Simulation summary

Within r²SCAN+D3(BJ), a freestanding sheet of Mo$_{2}$S$_{3}$Se (space group P2$_{1}$/m) (2 layers thick) is found to have an energy of cleavage of 0.5 J/m2.